Calculated properties

* orthorhombic NbWTi2O8 (niobium tungsten titanium oxide) (Cmmm), neutral oxygen vacancy (next to 2 Ti and 1 W), supercell size: 24 atoms, reference: pure elements: DFT (PBE) (remark: doubtful: it includes the strain energy of another functional's geometry) energy of formation 5.6 eV
* thallium indium disulfide-II, neutral interstitial copper atom, 28-atom cell, from the pure elements: optB86b-vdW (remark: doubtful: it includes the strain energy of another functional's geometry) energy of formation 1.4 eV
* PdPt5GeSi5 (P4mm), neutral Pt vacancy (site 5 of 5), 48-atom cell, from the pure elements: r2SCAN meta-GGA energy of formation 2.2 eV
* hafnium titanate (HfTiO$_4$) (P2$_1$/m), neutral oxygen monovacancy (next to 2 Hf and 1 Ti), 24-atom cell, from the pure elements: MACE-MPA-0 (machine-learned potential) energy of formation 5.2 eV
* ScGa$_4$Al$_3$N$_8$ (Pm), neutral aluminum monovacancy (site 3 of 3), 32-atom cell, from the pure elements: r2SCAN meta-GGA energy of formation 8.8 eV
* lanthanum tritelluride (LaTe$_3$), neutral lanthanum monovacancy in a sheet, 32-atom cell, Te-rich: r2SCAN meta-GGA (remark: doubtful: it includes the strain energy of another functional's geometry) energy of formation 1.7 eV
* Hf$_3$ZrO$_8$ (P$\bar{4}$m2), neutral zirconium self-interstitial, 48-atom cell, from the pure elements: DFT (PBEsol) energy of formation 3.0 eV
* chalcopyrite zinc silicon arsenide, neutral antisite arsenic on the zinc sublattice, 32-atom cell, from the pure elements: DFT (PBE) (remark: doubtful: it includes the strain energy of another functional's geometry) energy of formation 2.7 eV
* ScInN$_2$ (P$\bar{6}$m2), neutral antisite indium on the scandium sublattice, 32-atom cell, from the pure elements: MACE-MPA-0 (machine-learned potential) energy of formation 4.0 eV
* In$_2$GaAl$_2$As$_5$ (Cm), neutral antisite gallium on the indium sublattice (site 2 of 2), 30-atom cell, from the pure elements: DFT (PBEsol) energy of formation -0.3 eV
* Na$_3$K$_2$F$_5$ (R$\bar{3}$m), neutral interstitial hydrogen atom, 30-atom cell, from the pure elements: DFT (PBE) (remark: doubtful: it includes the strain energy of another functional's geometry) energy of formation 3.0 eV
* Cd3CoS4 (Amm2), neutral S vacancy (next to 2 Cd and 2 Co), 32-atom cell, from the pure elements: DFT (PBE) energy of formation 2.7 eV
* Ba2TiSnO6 (Fm-3m), neutral Sn-on-Ti antisite, 40-atom cell, from the pure elements: DFT-LDA energy of formation 5.0 eV
* Ge$_3$Si$_5$ (Pmm2), neutral germanium monovacancy (site 3 of 3), 32-atom cell, Ge-rich: MACE-MPA-0 (machine-learned potential) energy of formation 2.6 eV
* WMoCSi (P3m1), neutral C interstitial, 36-atom cell, from the pure elements: DFT (PBEsol) energy of formation 1.5 eV
* B4 magnesium selenide, neutral selenium monovacancy, 36-atom cell, Mg-rich: PET-OMat-S (machine-learned potential) energy of formation 1.5 eV